DFT results

r2SCAN predicts that Cu8SbAs3 (space group Amm2, no. 38) (+0.5% biaxial strain in the (010) plane) has a density of states within about 0.4 eV of the Fermi level of 0.304 states/eV per atom, an energy relative to the unstrained cell of 0.369 meV/atom and a mean in-plane stress, positive in tension of 0.854 GPa. PET-OMAD-S (machine-learned potential) gives GaAl2As2P (space group Cm, no. 8) (+3.6% uniaxial strain along [100], other dimensions held) an energy relative to the unstrained cell of 11.64 meV/atom and a uniaxial stress, positive in tension of 4.614 GPa. GFN1-xTB (tight binding) predicts that an isolated sheet of Mo3WS8 (+1.6% biaxial strain in its plane) has a calculated band gap of 1.17 eV. PBE gives SnSiC2 (space group P3m1) (P3m1 order with 12% unlike pairs) a volume of 13.4 Å³ per atom. PBEsol gives NaLi2H3 (space group P-3m1, no. 164) (-1% uniaxial strain along [11-20]) a mean transverse strain of 0.135 %. PBE gives TaNb3O8 (space group Pmmm) (-1% biaxial strain in the (010) plane) a volume of 11.8 Å³ per atom. rev-vdW-DF2 predicts that Cd2SSe (space group Amm2, no. 38) has a volume of 23.6 Å³ per atom. PBE gives HfZr2N3 (space group C2/m, no. 12) a volume of 12.0 Å³ per atom. HSE06 gives HgZnSe2 (space group R3m) a calculated smallest direct gap of 0.661 eV. rev-vdW-DF2 predicts that HfSSe (space group P3m1, no. 156) (-4.5% uniaxial strain along [0001]) (remark: without LO-TO splitting) has a top optical phonon of 304 cm⁻¹. PBEsol predicts that Ba3ZrTi2O9 (space group P4/mmm, no. 123) (+0.5% biaxial strain in the (001) plane) has a lattice constant a of 4.083 Å, a lattice constant c of 12.06 Å, a density of 6.133 g/cm³, a mean distance to the nearest neighbour of 2.166 Å, a shortest distance from O to its first shell of neighbours of 1.940 Å and a longest distance from O to its first shell of neighbours of 2.126 Å. PBE gives NbSiC2 (space group P3m1, no. 156) (-1.6% biaxial strain in the (0001) plane) a volume of 12.1 Å³ per atom. PBE+U predicts that YS2VO8 (space group Aem2, no. 39) has a volume of 13.1 Å³ per atom. MACE-MPA-0 (machine-learned potential) gives Mg3Zn4O7 (space group Cm) (Cm order with 48% unlike pairs) a volume of 12.3 Å³ per atom. PBE gives Pb2BiTaO6 (space group Amm2, no. 38) a volume of 17.9 Å³ per atom. PBEsol predicts that AlGaZnO4 (space group R3m, no. 160) has an energy of formation of -2.14 eV per atom. PBEsol gives CsSrCl3 (space group Cm, no. 8) (+1.5% uniaxial strain along [100], other dimensions held) (remark: doubtful) a longest distance from Cs to its first shell of neighbours of 4.386 Å. PBE gives Au2InSnSb2 (space group R3m) (-0.75% uniaxial strain along [0001]) a lattice constant a of 4.927 Å, a lattice constant c of 22.49 Å, a density of 9.180 g/cm³, a mean distance to the nearest neighbour of 2.876 Å, a shortest distance from Sn to its first shell of neighbours of 2.856 Å and a longest distance from Sn to its first shell of neighbours of 3.453 Å. SCAN gives HfW2O6 (space group C2) a calculated smallest direct gap of 0.628 eV. r2SCAN gives ScAl3N4 (space group P-43m, no. 215) a volume of 11.4 Å³ per atom. PBEsol gives Cd3Zn3SSe5 (space group P3m1, no. 156) an elastic Debye temperature of 220.3 K. PBEsol predicts that Mn2Co (space group Fmmm) has an energy of formation of 0.15 eV per atom. SevenNet-l3i5 (machine-learned potential) predicts that Ni6Ge2P (space group P-62m, no. 189) (-1% biaxial strain in the (0001) plane) has a volume of 11.7 Å³ per atom. SevenNet-0 (machine-learned potential) predicts that SnTiO2Se (space group Pmm2, no. 25) (remark: without LO-TO splitting) has a top optical phonon of 830 cm⁻¹. PBE gives Heusler Ni2ZnGe (at 3 GPa) (remark: without LO-TO splitting) a top optical phonon of 214 cm⁻¹. CHGNet 0.3.0 (machine-learned potential) predicts that Li2TiWO6 (space group Pmm2, no. 25) has a volume of 12.1 Å³ per atom. rigid-ion Morse (force field) gives SnGeO4 (space group Cmmm) (-1.5% biaxial strain in the (010) plane) a volume of 10.4 Å³ per atom. SevenNet-l3i5 (machine-learned potential) predicts that Mg4SnGeSi2O12 (space group P1) has a volume of 12.3 Å³ per atom. MS2 predicts that MgCdSn2O6 (space group R3, no. 146) (at 4 GPa) has a mean electron mass of 0.23 electron masses. r2SCAN predicts that Ti2CO2 (space group I-4m2, no. 119) (+2% uniaxial strain along [100]) has an energy relative to the unstrained cell of 3.003 meV/atom and a uniaxial stress, positive in tension of 3.545 GPa. PBE+D3(BJ) gives W4S3Se5 (space group P3m1, no. 156) (P3m1 order with 15% unlike pairs) an energy relative to the P3m1 order with 30% unlike pairs of 2.150 meV/atom. MACE-MPA-0 (machine-learned potential) predicts that MoAg (space group R-3m) has a volume of 16.5 Å³ per atom.